{"formula": "HgS2", "sg": "Pa-3", "xc": "r²SCAN", "volume [Å3/atom]": 22.3}
{"formula": "Y3Si5", "sg": "P-62m", "xc": "r²SCAN", "compression modulus [GPa]": 79}
{"formula": "VTaTiC3", "sg": "P3m1", "xc": "r²SCAN", "net magnetic moment μ [μB per atom]": 0.00}
{"formula": "V2TiCr2O10", "sg": "P21/m", "case": "temperature: 300", "xc": "Boltzmann equation in r²SCAN+U", "remark": "without scattering by spins", "r2SCAN+U direction-averaged lattice thermal conductivity κ_L at 300 K [W/mK]": 13.3, "lattice thermal conductivity along the least conductive direction at 300 K (BTE, r2SCAN+U) [W/mK]": 9.88, "lattice thermal conductivity anisotropy κ_max/κ_min at 300 K (r2SCAN+U, BTE)": 1.60}
{"formula": "SnBi2S4", "sg": "R-3m", "xc": "r²SCAN", "net magnetic moment μ [μB per atom]": 0.00}
{"formula": "TiRuAs", "sg": "P-62m", "xc": "r²SCAN+rVV10", "enthalpy of formation [eV atom⁻¹]": -0.79}
{"formula": "(10-11) ReSi surface", "sg": "P-6m2", "xc": "r²SCAN", "γ_surf [J/m^2]": 2.57}
{"formula": "MgKCsBr2Cl2", "sg": "Pmc21", "xc": "r²SCAN", "density ρ [g/cm^3]": 3.21, "energy above the lowest-energy combination of other phases [meV/atom]": 63, "cohesive energy (E_coh) [eV atom⁻¹]": 3.26}
{"formula": "(103) LuSbS3 surface", "sg": "Pnma", "xc": "r²SCAN+rVV10", "γ_surf [J/m^2]": 0.37}
{"formula": "Sc2SiBSe", "sg": "P63/mmc", "case": "(11-28) surface", "xc": "r²SCAN", "γ_surf [J/m^2]": 1.18}
{"formula": "Mo7Re4RuAl2", "sg": "P4/mmm", "xc": "r²SCAN", "shear modulus [GPa]": 132, "E-modulus [GPa]": 341}
{"formula": "CuAgSb2Se4", "sg": "P-1", "xc": "HSE", "computed minimum direct energy gap [eV]": 1.28}
{"formula": "BSb", "sg": "F-43m", "case": "wavelength: 266, thickness: 1000, diameter: 30, bias: 2, gap: HSE06, bands: semilocal", "xc": "HSE06, with r²SCAN's spin-orbit correction", "computed photodiode E_g [eV]": 1.13}
{"formula": "Pd2Ta", "sg": "Immm", "xc": "r²SCAN+rVV10", "net magnetic moment μ [μB per atom]": 0.00}
{"formula": "V4KO10F", "sg": "Cmc21", "case": "temperature: 300", "xc": "Boltzmann equation in PET-MAD, on a structure that the potential relaxed and DFT didn't", "relative weight of the Wigner coherence term in κ_lat at 300 K (BTE with an ML interatomic potential) [%]": 39.00, "τ_4ph⁻¹/τ_tot⁻¹ for heat-carrying phonons at T = 300 K (machine-learned potential, Boltzmann equation) [%]": 11.0, "Λ_50 at 300 K (phonon BTE, MLIP) [nm]": 4.0, "κ_L along a at 300 K (MLIP, BTE) [W/mK]": 0.83, "lattice thermal conductivity along the b axis at 300 K from the Boltzmann transport equation with a machine-learning potential [W/mK]": 1.72, "MLIP-based BTE lattice thermal conductivity along c at 300 K [W/mK]": 1.71}
{"formula": "CuSi2BAs4", "sg": "I-4", "xc": "r²SCAN", "density ρ [g/cm^3]": 4.79, "energy above the lowest-energy combination of other phases [meV/atom]": 83, "cohesive energy (E_coh) [eV atom⁻¹]": 3.90}
{"formula": "CuBS", "sg": "R3m", "case": "temperature: 300", "xc": "Boltzmann equation in r²SCAN+D4", "direction-averaged lattice thermal conductivity κ_L at 300 K from dispersion-corrected r2SCAN [W/mK]": 36.0, "minimum over directions of the lattice thermal conductivity κ_l at 300 K from r2SCAN Boltzmann transport [W/mK]": 27.28, "ratio of maximum to minimum directional lattice thermal conductivity at 300 K from the Boltzmann transport equation with the r2SCAN functional": 1.50, "mean phonon Γ/ω at 300 K (r2SCAN BTE) [%]": 5.61, "fraction of the phonon thermal conductivity carried by interband tunneling at 300 K (r2SCAN BTE) [%]": 0.32}
{"formula": "Ga4Au3NaS8", "sg": "Pbam", "xc": "r²SCANh", "volume [Å3/atom]": 22.3}
{"formula": "K3Bi3Ti4V2O18", "sg": "P2", "xc": "r²SCAN", "enthalpy of formation [eV atom⁻¹]": -2.54}
{"formula": "MoIn3F6", "sg": "Fm-3m", "case": "wavelength: 193", "xc": "HSE", "HSE06 refractive index at 193 nm": 1.57, "optical birefringence at a wavelength of 193 nm based on the HSE06 electronic structure": 0.031}
{"formula": "IrCo3O6", "sg": "R3", "xc": "HSE", "computed minimum direct energy gap [eV]": 2.05}
{"formula": "Co3Ni", "sg": "P63/mmc", "case": "(10-10) surface", "xc": "r²SCAN", "γ_surf [J/m^2]": 2.44}
{"formula": "Mn9Lu7Te32", "sg": "P4mm", "xc": "r²SCAN+rVV10", "enthalpy of formation [eV atom⁻¹]": -0.73}
{"formula": "lithium niobite (NbLiO2)", "xc": "r²SCAN", "net magnetic moment μ [μB per atom]": 0.00}